Calculated properties

amorphous InGaZnO4 (cooled at 3 K/ps), Ga atom (bonded to 4 O; 3.68 Å from the defect) at an O vacancy holding one H (charge +1; as H on metal; the missing O was bonded to 2 In, 1 Ga and 1 Zn; nearest metals Ga at 1.6 Å, Zn at 2.0 Å, In at 2.2 Å, In at 2.6 Å and Zn at 3.3 Å) | r2SCAN meta-GGA (remark: such values missed their lab check; a learned potential made the glass) | ⁷¹Ga quadrupolar coupling constant C_Q: -18.1 MHz | quadrupolar asymmetry: 0.27
amorphous ternary oxide containing indium and gallium in a mole ratio of 1 to 5, Ga atom (bonded to 4 O; 3.85 Å from the defect) at an O vacancy holding one H (charge +1; as H on metal; the missing O was bonded to 3 Ga; nearest metals Ga at 1.8 Å, Ga at 1.8 Å, Ga at 2.2 Å, Ga at 3.5 Å and Ga at 3.9 Å) | LAK on r2SCAN geometries (remark: such values missed their lab check; a learned potential made the glass) | ⁷¹Ga quadrupolar coupling constant C_Q: -10.4 MHz
amorphous In-Ga-Zn oxide (In:Ga:Zn = 2:1:1), Ga atom (bonded to 4 O; 3.64 Å from the defect) at an O vacancy holding two H (charge +2; as one H on metal and a hydroxyl; the missing O was bonded to 3 In and 1 Zn; nearest metals Zn at 1.8 Å, In at 2.1 Å, In at 2.4 Å, In at 2.4 Å and Ga at 3.8 Å) | LAK on r2SCAN geometries (remark: such values missed their lab check; a learned potential made the glass) | ⁷¹Ga quadrupolar coupling constant C_Q: -12.2 MHz
amorphous In-Ga-Zn oxide (In:Ga:Zn = 1:4:1), Ga atom (bonded to 4 O; 3.68 Å from the defect) at an O vacancy holding one H (charge +1; as H on metal; the missing O was bonded to 3 Ga; nearest metals Ga at 1.8 Å, Ga at 2.0 Å, Ga at 2.1 Å, Ga at 2.8 Å and Ga at 3.4 Å) | r2SCAN meta-GGA (remark: such values missed their lab check; a learned potential made the glass) | ⁷¹Ga quadrupolar coupling constant C_Q: 16.5 MHz | quadrupolar asymmetry: 0.65